- weberite-type Ag₂ZnAlF₇: r²SCAN+rVV10 energy separation to the next conduction band at the CBM 3.71 eV, closest approach in energy of the top valence band to the next lower band around the VBM 0.00 eV, m_h* along the lightest direction 13.42 m₀, energy separation between the VBM and the opposite-spin valence band edge 0.00 eV, energy separation between the highest and second-highest valence bands at the VBM k-point 0.08 eV